* [Ce(C₉H₆NO)(H₂O)₆]2+ cation in aqueous media, square antiprismatic, doublet, ligand bound by 1 phenolic O and 1 ring N; ligand, in any protonation state: 8-hydroxyquinolinate: B3LYP-D4/C-PCM with no outer waters highest harmonic wavenumber 3841 cm-1
* bare monoclinic HfO2(-111), reacted SiMe3F (split into C3H9Si (on O) and F (on Hf)), coverage 0.76 per nm²: r2SCAN on r2SCAN+rVV10 geometries (remark: other products may be lower) shift of the vacuum level by the adsorbate (relative to the adsorbate-free surface) -0.40 eV
* B–O bond cleavage in B(OH)₂-OSi(OH)₃ (a borosilicate glass cluster model) by HF₂⁻ in aqueous solution, 2 further explicit waters, etchant at 1 mol/L, associative path: r2SCAN-D4/SMD//B3LYP-D4 (remark: this method missed its lab check; the change with temperature is unreliable) log10 of the Eyring rate per bond in s⁻¹ (80 °C, 1 mol/L of etchant) 6.4
* the aqueous cleavage of the Si-Si bond of SiH(SiH3)(OH)-SiH3 (a cluster model of silicon) by HF with H3O⁺, 3 further explicit waters, etchant at 1 mol/L, its parts already together, associative path: PBE0-D3(BJ)/SMD//B3LYP-D4 (remark: this method missed its lab check) Gibbs energy of the reactant complex relative to the separated reactants (25 °C) 17.1 kJ/mol, Gibbs energy of the first transition state relative to the separated reactants (Si-F forms and H transfer, 25 °C) 81.8 kJ/mol, Gibbs energy of the first intermediate relative to the separated reactants (adduct, 25 °C) 69.3 kJ/mol, Gibbs energy of the second intermediate relative to the separated reactants (adduct, 25 °C) 30.0 kJ/mol, Gibbs energy of the third transition state relative to the separated reactants (Si-Si breaks and 2 H transfers, 25 °C) 111.3 kJ/mol, Gibbs energy of the product complex relative to the separated reactants (25 °C) -75.0 kJ/mol